At the r2SCAN level, Ba3Lu2MoO9 (space group P-3m1) shows an enthalpy of formation of -3.2 eV per atom.

At the r²SCAN+U level, CeTaO4 (space group I41/a) shows an enthalpy of formation of -3.6 eV per atom.

According to r2SCAN, Hf2ZrIrAu2Al3 (space group Amm2) has an enthalpy of formation of -0.8 eV per atom.

According to r²SCAN+rVV10, K3Y2InSe6 (space group C2/m) has an enthalpy of formation of -1.7 eV per atom.

At the r2SCAN level, BaPdSn (space group P213) shows an enthalpy of formation of -0.8 eV per atom.

At the r²SCAN+rVV10 level, SrPbSe2 (space group P4/mmm) shows an enthalpy of formation of -1.5 eV per atom.

According to r2SCAN, HfTiCo2Ir2Ga2 (space group P-4m2) has an enthalpy of formation of -0.7 eV per atom.

According to r²SCAN+rVV10, C8H6Cd2I4N4 (space group P21/c) has an enthalpy of formation of -0.1 eV per atom.

According to r²SCAN+rVV10, C7H7NO5U (space group P-1) has an enthalpy of formation of -0.9 eV per atom.

At the r²SCAN+rVV10 level, Ba7Te5Se (space group Cmcm) shows an enthalpy of formation of -1.9 eV per atom.

At the r2SCAN level, La5CoSn2 (space group Pbam) shows an enthalpy of formation of -0.6 eV per atom.

At the r²SCAN+rVV10 level, C11H14N2O5 (space group P21) shows an enthalpy of formation of -0.4 eV per atom.

At the r2SCAN level, Hf3Mn2Al (space group P4/mmm) shows an enthalpy of formation of -0.2 eV per atom.

According to r2SCAN, Mn6Co5Pt (space group Immm) has an enthalpy of formation of -0.2 eV per atom.

At the r2SCAN level, Hf2Mo2C3 (space group C2/m) shows an enthalpy of formation of -0.6 eV per atom.

At the r2SCAN level, La2NiAu3Ge4 (space group P-4m2) shows an enthalpy of formation of -0.6 eV per atom.

At the r²SCAN+rVV10 level, KTlPdBr4 (space group Pmmm) shows an enthalpy of formation of -1.0 eV per atom.

At the r2SCAN level, MnCoAlSi (space group Pmmm) shows an enthalpy of formation of -0.3 eV per atom.

According to r2SCAN, Rb2ZrW3O12 (space group C2) has an enthalpy of formation of -2.6 eV per atom.

At the r2SCAN level, Y2Sc2Si2N (space group I4/mmm) shows an enthalpy of formation of -1.2 eV per atom.

According to r²SCAN+rVV10, Al(OH)2I·2H2O (space group C2/c) has an enthalpy of formation of -1.4 eV per atom.

At the r2SCAN level, CrMn2ZnN (space group P4/mmm) shows an enthalpy of formation of -0.4 eV per atom.

At the r2SCAN level, La2Pd4Zn3Sn (space group P-4m2) shows an enthalpy of formation of -0.7 eV per atom.

According to r2SCAN, NiRhAl2 (space group Pmma) has an enthalpy of formation of -0.9 eV per atom.

At the r²SCAN+U level, Sr4CrNb3O12 (space group Im-3m) shows an enthalpy of formation of -3.1 eV per atom.

At the r²SCAN+rVV10 level, SrCaRhZn (space group R3m) shows an enthalpy of formation of -0.3 eV per atom.

At the r2SCAN level, EuSc2O4 (space group Fd-3m) shows an enthalpy of formation of -3.6 eV per atom.

According to r2SCAN, Hf6P2N (space group C2/m) has an enthalpy of formation of -1.2 eV per atom.

According to r²SCAN+U+rVV10, CsUVCl6 (space group P312) has an enthalpy of formation of -2.0 eV per atom.

According to r²SCAN+U+rVV10, CuBrCl (space group Cm) has an enthalpy of formation of -0.6 eV per atom.

At the r²SCAN+rVV10 level, ordered Cs2Sn0.5Ge0.5S3 (space group Cm) shows an enthalpy of formation of -1.2 eV per atom.

At the r2SCAN level, PtP2O7 (space group P-1) shows an enthalpy of formation of -1.8 eV per atom.